compound  case  theory  remark  result
amorphous Ga-Zn oxide (Ga:Zn = 1:2)  O atom (neighbours Ga at 1.84 Å (which has 4 O), Zn at 1.89 Å (4 O), Zn at 1.94 Å (4 O)), defect-free, quenched sample 5, 1 eV broadening, energy scale calibrated to ZnO's measured peak  r2SCAN with half a core hole  not checked against measurements; a learned potential made the glass  peak cross-section of the O K-edge absorption (the only peak) 1.31 Mb
amorphous In-Ga-Zn oxide (In:Ga:Zn = 2:1:3)  O atom (of a hydroxyl; neighbours Zn at 2.06 Å (which has 4 O), In at 2.08 Å (5 O), Zn at 2.14 Å (5 O); H at 1.037 Å; 1.04 Å from the defect) at interstitial H (charge +1; as a hydroxyl; nearest metals In at 2.4 Å, Zn at 2.4 Å, Zn at 2.5 Å, Zn at 2.6 Å and Zn at 2.7 Å), 1 eV broadening, energy scale calibrated to ZnO's measured peak  LAK with a full core hole on r2SCAN geometries  not checked against measurements; a learned potential made the glass  peak cross-section of the O K-edge absorption (1st of 2 peaks) 1.14 Mb; peak cross-section of the O K-edge absorption (2nd of 2 peaks) 1.25 Mb
amorphous Ga-Zn oxide (Ga:Zn = 1:1)  O atom (neighbours Ga at 1.88 Å (which has 4 O), Ga at 1.89 Å (4 O), Zn at 1.92 Å (4 O)), defect-free, quenched sample 6, 1 eV broadening, energy scale calibrated to ZnO's measured peak  r2SCAN with half a core hole  not checked against measurements; a learned potential made the glass  peak cross-section of the O K-edge absorption (1st of 3 peaks) 1.11 Mb; peak cross-section of the O K-edge absorption (2nd of 3 peaks) 1.24 Mb; peak cross-section of the O K-edge absorption (3rd of 3 peaks) 0.76 Mb
a-InGaZnO$_{4}$ cooled at a rate of 270 × 10¹² K/s  O atom (neighbours Zn at 1.89 Å (which has 4 O), Zn at 1.90 Å (4 O), Zn at 1.99 Å (4 O), Zn at 2.10 Å (5 O)), quenched, defect-free, sample ID 6, 1 eV broadening applied, energy calibrant: measured ZnO peak  r2SCAN with a full core hole  not checked against measurements; a learned potential made the glass  peak cross-section of the O K-edge absorption (1st of 3 peaks) 0.77 Mb; peak cross-section of the O K-edge absorption (2nd of 3 peaks) 1.08 Mb; peak cross-section of the O K-edge absorption (3rd of 3 peaks) 0.52 Mb
amorphous In-Zn oxide (In:Zn = 1:5)  O atom (neighbours Zn at 1.92 Å (which has 4 O), Zn at 1.93 Å (4 O), Zn at 1.98 Å (4 O), Zn at 2.11 Å (5 O)), defect-free, quenched sample 6, 1 eV broadening, energy scale calibrated to ZnO's measured peak  r2SCAN with a full core hole  not checked against measurements; a learned potential made the glass  peak cross-section of the O K-edge absorption (1st of 4 peaks) 0.87 Mb; peak cross-section of the O K-edge absorption (2nd of 4 peaks) 0.84 Mb; peak cross-section of the O K-edge absorption (3rd of 4 peaks) 0.62 Mb; peak cross-section of the O K-edge absorption (4th of 4 peaks) 0.38 Mb
amorphous form of Ga$_{2}$O$_{3}$  O atom (neighbours Ga at 1.81 Å (which has 4 O), Ga at 1.84 Å (4 O), Ga at 2.03 Å (5 O)), quenched, defect-free, sample ID 7, 1 eV broadening applied, energy calibrant: measured ZnO peak  r2SCAN with half a core hole  not checked against measurements; a learned potential made the glass  peak cross-section of the O K-edge absorption (1st of 4 peaks) 1.01 Mb; peak cross-section of the O K-edge absorption (2nd of 4 peaks) 0.95 Mb; peak cross-section of the O K-edge absorption (3rd of 4 peaks) 0.91 Mb; peak cross-section of the O K-edge absorption (4th of 4 peaks) 0.51 Mb
amorphous InGaZnO_x (In/Ga/Zn molar ratio 10/1/1)  O atom (of a hydroxyl; neighbours In at 2.14 Å (which has 6 O), In at 2.25 Å (6 O), In at 2.30 Å (6 O); H at 0.989 Å; 0.99 Å from the defect) at interstitial H (charge +1; as a hydroxyl; nearest metals In at 2.4 Å, In at 2.6 Å, In at 2.7 Å, In at 2.8 Å and In at 3.1 Å), broadening of 1 eV, energy axis shifted so the ZnO peak matches experiment  r2SCAN with half a core hole  not checked against measurements; a learned potential made the glass  peak cross-section of the O K-edge absorption (1st of 2 peaks) 0.87 Mb; peak cross-section of the O K-edge absorption (2nd of 2 peaks) 1.12 Mb
amorphous gallium zinc oxide with an atomic Ga:Zn ratio of 1:5  O atom (neighbours Zn at 1.83 Å (which has 4 O), Zn at 1.90 Å (4 O), Zn at 1.90 Å (4 O); 3.15 Å from the defect) at an O vacancy (charge 0; the missing O was bonded to 4 Zn; nearest metals Zn at 1.4 Å, Zn at 1.9 Å, Zn at 1.9 Å, Ga at 3.3 Å and Zn at 3.5 Å), broadening of 1 eV, energy axis shifted so the ZnO peak matches experiment  r2SCAN with a full core hole  not checked against measurements; a learned potential made the glass  peak cross-section of the O K-edge absorption (1st of 3 peaks) 0.72 Mb; peak cross-section of the O K-edge absorption (2nd of 3 peaks) 0.99 Mb; peak cross-section of the O K-edge absorption (3rd of 3 peaks) 0.43 Mb